Crystal  Space group  Case  Method  Remark  Result
La3Se4  I-43d  -  DFT (r2SCAN)  -  ΔSC 2.4 meV; spread in the pairing gap Δ 16 %; London penetration depth λL 160 nm; superconducting coherence length 6.4 nm; γ (with electron-phonon mass enhancement) 50 mJ/(K² mol of formula units); total DOS at the Fermi level (both spins) 1.18 per eV per atom
triclinic C4H8Li2O8  P-1, triclinic  CB electrons  r²SCAN+SOC  The electrons are so heavy that they may hop rather than move in bands, which the calculation assumes  Seebeck coefficient α for a doping density of 1e+18/cm³ at 600 K -726 uV/K; Seebeck coefficient α for a doping density of 1e+19/cm³ at 600 K -528 uV/K; Seebeck coefficient α for a doping density of 1e+20/cm³ at 600 K -328 uV/K; Seebeck coefficient α for a doping density of 1e+21/cm³ at 600 K -121 uV/K
hexagonal S3SeW2  P-6m2, hexagonal  hole carriers  r²SCAN+SOC  The undoped crystal's own electrons and holes change the coefficient by 10 μV/K or more up to 10¹⁸ per cm³ at 900 K, and the second set's often at heavier doping and lower temperature too. Those values hang on the gap, and on giving electrons and holes the same relaxation time. r2SCAN usually makes a gap too narrow. HSE06 gives these bands a gap of 1.14 eV  Seebeck coefficient α for a doping density of 1e+18/cm³ at 600 K 510 uV/K; Seebeck coefficient α for a doping density of 1e+19/cm³ at 600 K 314 uV/K; Seebeck coefficient α for a doping density of 1e+20/cm³ at 600 K 146 uV/K; Seebeck coefficient α for a doping density of 1e+21/cm³ at 600 K 58 uV/K
triclinic SrCaB5O9Cl·H2O  P1, triclinic  hole carriers  HSE06+SOC  -  Seebeck coefficient α for a doping density of 1e+18/cm³ at 600 K 759 uV/K; Seebeck coefficient α for a doping density of 1e+19/cm³ at 600 K 561 uV/K; Seebeck coefficient α for a doping density of 1e+20/cm³ at 600 K 362 uV/K; Seebeck coefficient α for a doping density of 1e+21/cm³ at 600 K 163 uV/K
LaOsSi3  I4mm  -  PBEsol+SOC  -  plasma energy ħω_p 3.9 eV; root-mean-square Fermi velocity 0.50 ×10⁶ m/s; logarithmic average phonon frequency ω_log 21 meV; λ-weighted rms phonon frequency √⟨ω²⟩ 26 meV; λ⟨(ħω)²⟩ 310 meV²; phonon energy at which the cumulative electron-phonon coupling λ(ω) reaches half its total 21 meV
rhombohedral KPrS2  R-3m, rhombohedral  -  r²SCAN and r²SCAN+rVV10  -  static k value 12.1
tetragonal AgGaTe4Zn2  I-42m, tetragonal  -  r²SCAN+rVV10  -  highest phonon frequency ω_max 220 cm-1; highest Γ-point LO phonon wavenumber 220 cm-1; DOS-weighted average phonon frequency ωav 123 cm-1; ΘD from the first moment of the phonon DOS 236 K; largest phonon band gap 14 cm-1; energy of zero-point lattice vibrations 22.9 meV per atom
orthorhombic Al2Ca5Sb6  Pbam, orthorhombic  hole carriers  HSE06+SOC  -  highest power factor normalised by the relaxation time at 300 K 11 ×10¹⁰ W/(m K² s); highest power factor normalised by the relaxation time at 600 K 20 ×10¹⁰ W/(m K² s); highest power factor normalised by the relaxation time at 900 K 25 ×10¹⁰ W/(m K² s)
monoclinic AsBiIr  P21/c, monoclinic  hole carriers  r²SCAN+SOC  The undoped crystal's own electrons and holes change the coefficient by 10 μV/K or more up to 10¹⁸ per cm³ at 300 K, up to 10²⁰ at 600 K and up to 10²⁰ at 900 K, and the second set's often at heavier doping and lower temperature too. Those values hang on the gap, and on giving electrons and holes the same relaxation time. r2SCAN usually makes a gap too narrow. HSE06 gives these bands a gap of 0.35 eV  highest power factor normalised by the relaxation time at 300 K 12 ×10¹⁰ W/(m K² s); highest power factor normalised by the relaxation time at 600 K 35 ×10¹⁰ W/(m K² s); highest power factor normalised by the relaxation time at 900 K 54 ×10¹⁰ W/(m K² s)
rhombohedral Bi2InSe4  R-3m, rhombohedral  -  PBEsol+SOC  -  highest phonon energy ħω_max 20 meV
orthorhombic La2S2Se  Immm, orthorhombic  -  r²SCAN+rVV10 and r²SCAN  -  Fröhlich polaron constant α of conduction electrons 2.06; stabilisation energy of the electron polaron 69 meV; polaron mass for electrons 1.1 mₑ; Frohlich coupling strength for holes 2.39; hole-polaron binding energy Eb 79 meV; effective LO phonon energy ħω_LO 33 meV
hexagonal CuSe7SiY3  P63, hexagonal  -  DFT (r2SCAN)  without LO-TO splitting  highest optical phonon frequency at Γ 446 cm-1